First-principles data

Tricarbonyl(trimethylenemethane)ruthenium adsorbed on a full inhibitor layer of aniline (bound by aniline → C6H6N* + H*; 1.4 per nm²), less one molecule per cell, on dehydrated amorphous SiO2 with 1.4 free OH groups per nm² and strained, exposed Si atoms (1.45 nm² cell) was studied in HSE06-D3(BJ)//r2SCAN+rVV10 (remark: not checked against measurements; one patch of a glass that a learned potential made; the slab has a lower form), where its adsorption energy for molecular (undissociated) adsorption, negative if favourable equals -0.73 eV.

MoO2Cl2 adsorbed on a full inhibitor layer of hexanethiol (bound by HexSH + OH* → C6H13S* + H2O; 4.5 per nm²), less one molecule per cell, on amorphous Al2O3 with 7.2 OH per nm² (1.11 nm² cell) was studied in rev-vdW-DF2//r2SCAN+rVV10 (remark: not checked against measurements; includes a rearrangement of the surface; one patch of a glass that a learned potential made; the slab has a lower form), where its adsorption energy for molecular (undissociated) adsorption, negative if favourable equals -0.40 eV.

Tetrakis(tert-butoxo)hafnium adsorbed on a full inhibitor layer of pyridine (bound by pyridine → pyridine*; 2.5 per nm²), less one molecule per cell, on clean Ru(0001) surface (1.57 nm² cell) was studied in rev-vdW-DF2//r2SCAN+rVV10 (remark: not checked against measurements), where its adsorption energy for molecular (undissociated) adsorption, negative if favourable equals -0.73 eV.

Within ωB97M-V//r2SCAN+rVV10, tricarbonyl(1,3-cyclohexadiene)ruthenium adsorbed on a full inhibitor layer of acetic acid (bound by AcOH + NH2* → C2H3O2* + NH3; 4.3 per nm²), less one molecule per cell, on amorphous Si3N4 with 4.3 NH2 and 4.3 NH per nm² (1.16 nm² cell) (remark: not checked against measurements; one patch of a glass that a learned potential made; the slab has a lower form) is found to have an adsorption energy for molecular (undissociated) adsorption, negative if favourable of -0.90 eV.

Tetrakis(tert-butoxo)hafnium adsorbed on a full inhibitor layer of bis(dimethylamino)dimethylsilane (bound by SiMe2(NMe2)2 + H* → SiC4H12N* + C2H7N; 1.7 per nm²) on OH-terminated amorphous HfO2 (6.7 OH nm⁻²) (1.19 nm² cell) was studied in HSE06-D3(BJ)//r2SCAN+rVV10 (remark: not checked against measurements; crowded by its periodic images; one patch of a glass that a learned potential made), where its adsorption energy for molecular (undissociated) adsorption, negative if favourable equals -1.28 eV.

H2 adsorbed on a full inhibitor layer of (dimethylamino)trimethylsilane (bound by SiMe3(NMe2) + H* → SiC3H9* + C2H7N; 3.0 per nm²) on hydroxylated monoclinic ZrO2(-111) facet bearing 4.5 bridging OH groups per square nanometer (1.33 nm² cell) was studied in rev-vdW-DF2//r2SCAN+rVV10 (remark: r2SCAN+rVV10 missed its lab check on layers' densities and losses), where its adsorption energy for molecular (undissociated) adsorption, negative if favourable equals -0.04 eV.

Within rev-vdW-DF2//r2SCAN+rVV10, MoO2Cl2 adsorbed on pristine (100) surface of TiN (1.16 nm² cell) (remark: not checked against measurements) is found to have an adsorption energy for molecular (undissociated) adsorption, negative if favourable of -4.16 eV.

Mo(CO)6 adsorbed on a full inhibitor layer of hexanethiol (bound by HexSH → C6H13S* + ½ H2; 6.1 per nm²) on clean W(110) surface (1.48 nm² cell) was studied in rev-vdW-DF2//r2SCAN+rVV10 (remark: not checked against measurements), where its adsorption energy for molecular (undissociated) adsorption, negative if favourable equals -0.19 eV.